Simulation summary

RbScSe$_2$ in P6$_3$/mmc, #194; r²SCAN+rVV10; formation enthalpy: -1.87 eV atom⁻¹
Sr$_4$Pd$_2$Cu in Cm, #8; r²SCAN; ⟨q$_{Bader}$⟩(Sr): 1.17 e; ⟨q$_{Bader}$⟩(Pd): -1.68 e; ⟨q$_{Bader}$⟩(Cu): -1.33 e
K2NaMnF6 in I4/mmm; r²SCAN+U; bulk modulus: 50 GPa
BaRh$_4$B$_4$ in P4$_2$/n, #86; r²SCAN; 450 nm reflectance: 46 %; 550 nm reflectance: 48 %; 633 nm reflectance: 50 %; 650 nm reflectance: 49 %
Br9 Cs3 Li2 U1 in P$\bar{3}$m1; r²SCAN+U; 5p orbital population per Cs atom (occupied states): 6.0; centroid of the occupied Cs 5p PDOS (E$_{VBM}$ = 0): -7.06 eV; 6d orbital population per U atom (occupied states): 2.3; 5f orbital population per U atom (occupied states): 2.8; centroid of the occupied U 5f PDOS (E$_{VBM}$ = 0): -0.77 eV; 4p orbital population per Br atom (occupied states): 5.5
Nb$_2$FePdSn$_2$ in I$\bar{4}$2d, #122; r²SCAN shifted to the HSE06 gap; long-wavelength refractive index: 4.68; ε$_∞$: 21.9; refractive index at 589 nm: 6.66; Δn(λ → ∞): 0.021; birefringence Δn at 589 nm: 1.370; lowest photon energy with direct absorption coefficient α$_{dir}$ ≥ 1 μm⁻¹: 1.63 eV
CaAg$_2$In$_2$ in C2/m, #12; r²SCAN; bare Drude plasma energy: 5.46 eV; unscreened plasma energy (minimum over polarisation directions): 4.95 eV; energy of the lowest-lying plasmon: 10.17 eV; quasi-static Q$_{LSPR}$ (−ε$_1$/ε$_2$) at 633 nm: 0.42; opaque-surface solar absorptance α$_{sol}$: 34 %; VLT (10 nm film): 26 %
Y6Te3SeS2 in C2/m; HSE06; calculated E$_g$ (with SOC): 0.00 eV